r2SCAN run on ScCoSi2 (Cmcm) finished: formation energy = -0.69 eV per atom
r2SCAN run on monoclinic BiRuSe (No. 14) finished: volume per atom = 21.2 A^3/atom
r2SCAN+rVV10 run on tetragonal Zn₄S₃Cl₂ (No. 119) finished: calculated band gap = 3.10 eV
HSE06 run on monoclinic ZnAl₂ZrN₄ (No. 7) finished: calculated band gap = 4.13 eV
r2SCAN run on LiGdSi2N4 (Pca21) (remark: the magnetic order is undecided) finished: largest site-resolved magnetic moment = 6.91 μ_B, saturation magnetic polarisation Js = 0.00 T, lowest energy among non-FM spin configurations, referenced to FM = 0.0 meV per magnetic atom
r2SCAN run on orthorhombic Hf₃Zr₂TaC₄N₂ (No. 51), (001)-oriented surface, slab: large finished: r2SCAN-calculated adsorption energy E_ads for CO = -0.74 eV
r2SCAN run on monoclinic Sr₂Cu₂ThS₅ (No. 12) finished: elastic shear modulus = 27 GPa, modulus of elasticity = 69 GPa
PBEsol run on cubic Nb₁₅MnC₁₆ (No. 229) finished: volume per atom = 10.9 A^3/atom
r2SCAN+rVV10 run on monoclinic PbZn₅S₆ (No. 12) finished: volume per atom = 20.8 A^3/atom
rev-vdW-DF2 run on trigonal PtAl₂Se₄ (No. 164) finished: D_calc = 5.60 g/cm3, energy above the convex hull of competing phases = 194 meV per atom, N(EF) = 0.39 per eV per atom
r2SCAN run on monoclinic Y₂Se₃ (No. 12) finished: volume per atom = 29.0 A^3/atom
PBEsol run on orthorhombic Ta₅CuAu₄ (No. 65), V_Cu[0], in the copper-rich limit finished: defect formation energy = 1.85 eV